Computed values

r2SCAN meta-GGA predicts that dangling bond on a silicon atom with two Si and one O nearest neighbors, in the vicinity of the HfO2/Si(001) interface (0.6 Å into the Si from interface 2, the lower (001) face of Si against HfO2, total charge 0, reaction: Si• + H2O → Si-OH + H) (remark: one path at one site in one model; the released atom ends up bonded, not free; not checked against measurements) has a final-state energy, E_FS, with the bare neutral dangling bond and H2O in the gas phase as the energy zero of -0.92 eV.